{"compound": "Co2 Nb1 Ru1", "space_group": "P4/mmm, #123", "method": "PBEsol", "(ρλ)_ab [10⁻¹⁶ Ω m²]": 6.792, "ρλ along the c-axis [10⁻¹⁶ Ω m²]": 5.686}
{"compound": "TaNi2", "space_group": "I4/mmm", "method": "PBE", "(ρλ)_ab [10⁻¹⁶ Ω m²]": 12.56, "ρλ along the c-axis [10⁻¹⁶ Ω m²]": 15.44}
{"compound": "Ag1 Zr2", "space_group": "I4/mmm, #139", "method": "PBEsol", "(ρλ)_ab [10⁻¹⁶ Ω m²]": 14.65, "ρλ along the c-axis [10⁻¹⁶ Ω m²]": 12.34}
{"compound": "C1 N2 Ta2 Ti1", "space_group": "P-6m2, #187", "system": "lattice parameters set to TiW₂CN₂ values", "method": "PBEsol", "(ρλ)_ab [10⁻¹⁶ Ω m²]": 8.036, "ρλ along the c-axis [10⁻¹⁶ Ω m²]": 11.91}
{"compound": "Au1 Bi1 Ni1 Sn1", "space_group": "P3m1, #156", "method": "PBE", "(ρλ)_ab [10⁻¹⁶ Ω m²]": 9.874, "ρλ along the c-axis [10⁻¹⁶ Ω m²]": 15.82}
{"compound": "Rh1 Ru3", "space_group": "R-3m, #166", "method": "PBEsol", "(ρλ)_ab [10⁻¹⁶ Ω m²]": 3.693, "ρλ along the c-axis [10⁻¹⁶ Ω m²]": 5.205}
{"compound": "Ag1 Ti2", "space_group": "I4/mmm, #139", "method": "PBEsol", "(ρλ)_ab [10⁻¹⁶ Ω m²]": 14.64, "ρλ along the c-axis [10⁻¹⁶ Ω m²]": 10.10}
{"compound": "beta1-NiZn", "space_group": "P4/mmm", "method": "PBEsol", "(ρλ)_ab [10⁻¹⁶ Ω m²]": 12.77, "ρλ along the c-axis [10⁻¹⁶ Ω m²]": 6.240}
{"compound": "hcp Y", "space_group": "P63/mmc", "system": "at 2 GPa", "method": "PBE", "(ρλ)_ab [10⁻¹⁶ Ω m²]": 14.06, "ρλ along the c-axis [10⁻¹⁶ Ω m²]": 6.174}
{"compound": "hcp Cd", "space_group": "P63/mmc", "system": "at 4 GPa", "method": "WC", "(ρλ)_ab [10⁻¹⁶ Ω m²]": 12.65, "ρλ along the c-axis [10⁻¹⁶ Ω m²]": 10.04}
{"compound": "hcp Tl", "method": "PBE", "(ρλ)_ab [10⁻¹⁶ Ω m²]": 13.49, "ρλ along the c-axis [10⁻¹⁶ Ω m²]": 9.101}
{"compound": "TaNbC2", "space_group": "R-3m", "method": "PBEsol", "(ρλ)_ab [10⁻¹⁶ Ω m²]": 7.402, "ρλ along the c-axis [10⁻¹⁶ Ω m²]": 8.552}
{"compound": "N1 Zr1", "space_group": "P6₃/mmc, #194", "method": "PBE", "(ρλ)_ab [10⁻¹⁶ Ω m²]": 28.25, "ρλ along the c-axis [10⁻¹⁶ Ω m²]": 6.124}
{"compound": "Ag1 Cu1 Sn2", "space_group": "P-3m1, #164", "method": "PBE", "(ρλ)_ab [10⁻¹⁶ Ω m²]": 9.152, "ρλ along the c-axis [10⁻¹⁶ Ω m²]": 13.67}
{"compound": "Ta2NbC3", "space_group": "I4/mmm", "method": "PBEsol", "(ρλ)_ab [10⁻¹⁶ Ω m²]": 6.930, "ρλ along the c-axis [10⁻¹⁶ Ω m²]": 20.57, "Voigt-Reuss-Hill Poisson ratio ν_VRH": 0.234, "polycrystalline P-wave velocity [km/s]": 7.117, "transverse wave speed cT in a polycrystalline solid [km/s]": 4.192, "elastic-constant Debye temperature TD [K]": 622.3}
{"compound": "TaRuCoIn", "space_group": "P4mm", "method": "PBE", "(ρλ)_ab [10⁻¹⁶ Ω m²]": 15.47}